First-principles data

Crystal  Space group  Case  Method  E$_{form}$ [eV]
Mg8S4Se3Te  P3m1  neutral Te interstitial, 48-atom cell, from the pure elements  r2SCAN meta-GGA  1.99
C$_{4}$Si  R$\bar{3}$m  neutral Si monovacancy (V$_\text{Si}$), 70-atom simulation cell, C-rich chemical potentials  GGA-PBEsol  5.50
K2WCl6  Fm-3m  neutral Cl interstitial, 36-atom cell, from the pure elements  MACE-MPA-0 (machine-learned potential)  2.13
PtTe  R$\bar{3}$m  neutral native Pt interstitial (Pt$_\text{i}$), 28-atom simulation cell, Te-rich chemical potentials  PET-OMat-S (machine-learned potential)  1.41